HoRu₂Ge₂ (No. 139)
functional: r2SCAN meta-GGA
Ho 5d PDOS at EF (states/eV/Ho atom): 0.48
Ru 4d PDOS at EF (states/eV/Ru atom): 0.58
Ge 4s PDOS at EF (states/eV/Ge atom): 0.030
Ge 4p PDOS at EF (states/eV/Ge atom): 0.16

PdCm₄O₇ (No. 2)
functional: r2SCAN meta-GGA
magnitude of the Cm spin magnetic moment with spin-orbit coupling: 6.15 Bohr magnetons

Bi₃TcO₇ (No. 4)
functional: r2SCAN meta-GGA
m(Tc): 1.15 Bohr magnetons

V₂Mn₃Ga₃ (No. 71)
functional: r2SCAN meta-GGA
net spin moment: 0.44 μ_B/atom

KCeBe2H8 (R-3m)
functional: r2SCAN meta-GGA
theoretical band gap Eg: 0.89 eV

CaSnSeS (Pmm2)
functional: r2SCAN+rVV10
⟨q_Bader⟩(Ca): 1.51 e
⟨q_Bader⟩(Sn): 0.98 e
⟨q_Bader⟩(Se): -1.30 e
⟨q_Bader⟩(S): -1.19 e

SrSbO₂I (No. 63)
functional: r2SCAN meta-GGA
electron band mass: 0.69 m_e

Au₈Al (No. 139)
functional: r2SCAN meta-GGA
average Bader volume of Au: 18.4 Å³
average Bader volume of Al: 7.7 Å³

Pd₂In (No. 62)
functional: r2SCAN meta-GGA
ε2 at 0.5 eV excluding the intraband (Drude) term: 56
ε2 at 0.75 eV excluding the intraband (Drude) term: 34
ε2 at 1 eV excluding the intraband (Drude) term: 43
ε2 at 1.25 eV excluding the intraband (Drude) term: 32
ε2 at 1.5 eV excluding the intraband (Drude) term: 21
ε2 at 2 eV excluding the intraband (Drude) term: 13

FrKMnBr4 (P21/m)
functional: r2SCAN+U+rVV10
ΔHf: -1.68 eV/atom

MgTi₄Rh₅ (No. 123)
functional: r2SCAN meta-GGA
Ti 3d orbital occupancy per atom: 2.7
normalized first moment of the occupied Ti 3d projected density of states about EF: -2.99 eV
Rh 4d orbital occupancy per atom: 8.4
normalized first moment of the occupied Rh 4d projected density of states about EF: -3.51 eV

CrSiSe2F (P4/mmm)
functional: r2SCAN meta-GGA
ρλ along the worst axis: 27.9 ×10⁻¹⁶ Ω m²

Li₂SnSe₃ (No. 9)
functional: GW (G0W0@r2SCAN)
theoretical lowest direct bandgap: 2.83 eV
quasiparticle weight at the valence band maximum: 0.76
quasi-particle pole strength at the conduction band bottom: 0.79
theoretical SOC-corrected band gap: 2.76 eV
theoretical spin-orbit-corrected direct band-gap energy: 2.76 eV

LaGdS₂ (No. 166)
functional: r2SCAN meta-GGA
plasma energy ħω_p: 4.66 eV
Fermi velocity vF (rms): 5.85 ×10⁵ m/s
λ × ρ0: 14.6 ×10⁻¹⁶ Ω m²
ħω_p,min: 4.58 eV
ωp,max: 4.82 eV
ρ0λ along the best axis: 13.7 ×10⁻¹⁶ Ω m²

PuH₂Cl₆ (No. 15)
functional: r2SCAN+rVV10 shifted to the HSE06 gap
theoretical optical absorption onset relative to Eg: 0.13 eV
E_onset (direct absorption, α = 10/μm): 4.03 eV
589 nm absorption coefficient due to k-conserving transitions: 0.00 per μm
photovoltaic efficiency limit of a 0.5 μm film from direct optical transitions: 12.0 %

Co₂MnAl (No. 225)
functional: r2SCAN meta-GGA
elastic stiffness constant C11: 290 GPa
elastic stiffness constant C12: 152 GPa
elastic stiffness constant C44: 170 GPa